## TiMoSe₄ in P6̄m2, uniaxially strained by +1% along [0001]
GFN1-xTB (tight binding) results
remark: doubtful: it relaxed to a cell whose proportions differ from the given one's by over 8%
mean atomic volume: 20 Å3/atom

## MnFeAs in P-62m, at 6 GPa
DFT-PBE results
DOS within ~0.2 eV of E_F: 0.524 states/eV per atom
spin polarization near the Fermi level: -66.04 %
maximum atom-resolved spin moment: 2.897 Bohr magnetons
experiment: MnFeAs (tetragonal, P4/nmm) at ambient pressure: ordered moment = 3.6 μB (for Mn, 290 K)